Computed values

According to DD-PBE0 on HSE06 geometries, Mn on Zn's site in wurtzite ZnO [P63mc] (charge 0, spin 5/2, about C3v symmetry, nucleus: Zn with 4 O at 1.97 to 1.98 Å, 3.23 Å from the atom with the most spin, mean of 9 alike) has a zinc-67 nuclear quadrupole coupling constant (NQCC) of 2.07 MHz and a site spin magnetisation (Voronoi-cell integration) of 0.004 electrons.